Computed values

1. interphase-boundary diffusion of Mo along coincidence-matched Ru(0001)/Ti-terminated TiN(111), matched at 16:13 surface cells, rotated by 13.9°, TiN strained by 0.3% and 0.3%: RPBE (remark: the same calculation in r2SCAN missed its lab check; an idealized interface) activation energy including any defect formation (along [2-1-10]) 3.96 eV, activation energy including any defect formation (along [01-10]) 3.96 eV, activation energy in the easiest direction minus the bulk's -0.93 eV, activation energy in the easiest direction minus the bulk's, plus the segregation energy -1.03 eV
2. diffusion of F along the (10-12)[1-210] symmetric tilt GB in hcp Ru: PBEsol (remark: the same calculation in r2SCAN missed its lab check) activation energy including any defect formation (along [1-210]) 1.04 eV, activation energy including any defect formation (along [10-1-1]) 3.15 eV, activation energy in the easiest direction minus the bulk's -0.88 eV, activation energy in the easiest direction minus the bulk's, plus the segregation energy -2.06 eV
3. N diffusion in bulk Ir: RPBE (remark: the same calculation in r2SCAN missed its lab check) activation energy including any defect formation 2.01 eV
4. Cl diffusion along the Σ7 (111) twist grain boundary in fcc Cu: PBEsol (remark: the same calculation in r2SCAN missed its lab check) activation energy including any defect formation (along [3-2-1]) 1.50 eV, activation energy including any defect formation (along [14-5]) 1.50 eV, activation energy in the easiest direction minus the bulk's -0.10 eV, activation energy in the easiest direction minus the bulk's, plus the segregation energy -0.66 eV
5. diffusion of silver in bulk rhodium: PBEsol (remark: the same calculation in r2SCAN missed its lab check) activation energy including any defect formation 3.82 eV
6. Ti diffusion along the Σ11 (113)[1-10] symmetric tilt grain boundary in bcc Mo: RPBE (remark: the same calculation in r2SCAN missed its lab check) activation energy including any defect formation (along [1-10]) 2.61 eV, activation energy including any defect formation (along [33-2]) 2.84 eV, activation energy in the easiest direction minus the bulk's -1.48 eV, activation energy in the easiest direction minus the bulk's, plus the segregation energy -1.75 eV